r²SCAN+rVV10 predicts that Hf3VC2Si2 (P3m1) has a magnetic moment per atom of 0.1 μB per atom. HSE06 predicts that Y3Au2Ga (P4/mmm) (uniaxially strained by +1.5% along [100], zero transverse strain) has a calculated Eg of 0.0 eV. PBEsol gives AgCuZn2 (I-4m2) (remark: without LO-TO splitting) a highest Γ-point phonon frequency of 197 cm⁻¹. HSE06+D3 gives TeS2 (C2) a unit cell dimension a of 8.436 Å, a lattice constant b of 4.362 Å, a c-axis length of 4.814 Å, a calculated density of 3.595 g cm⁻³, an average distance from each atom to its closest neighbor of 2.176 Å and a conventional-cell β of 90.38 °. MGGAC gives Pt (Fm-3m) ((111)-plane biaxial strain: +2.25%) a basal-plane ρλ of 4.652 10⁻¹⁶ Ω m² and a bulk resistivity × MFP, c direction of 3.201 10⁻¹⁶ Ω m². PBEsol predicts that B5NAs4 (Imm2) (remark: doubtful: the gap is so narrow that the bands may be inverted) has an electron band mass of 0.36 m₀. r²SCAN predicts that Ag2Ga2SSe3 (C2) ((001)-plane biaxial strain: +0.8%) has a strain energy of 0.717 meV/atom and a mean in-plane stress σ∥ (positive = tensile) of 0.608 GPa. r²SCAN+SOC gives InAlB2P4 (Pmm2) an average volume per atom of 17 Å³ per atom. HSE06 predicts that Ca2SiTe4 (I-42m) has a calculated Eg of 2.2 eV. PBEsol predicts that Mn4Co3Ni (P4/mmm) has an elastic stiffness constant C13 of 152.2 GPa, an elastic stiffness constant C33 of 295.2 GPa, an elastic stiffness constant C44 of 133.0 GPa, a largest local magnetic moment (spin contribution) of 3.130 μB, a Poisson's ratio from the Hill-averaged bulk and shear moduli of 0.283 and a polycrystalline longitudinal sound velocity of 6.404 km s⁻¹. HISS gives MgZnSSe (R3m) (at 0.5 GPa) a calculated Eg of 3.2 eV. SCAN gives Ga3AlN2P2 (Cm) (remark: doubtful) a hole conductivity effective mass (directional harmonic mean) of 0.394 m₀.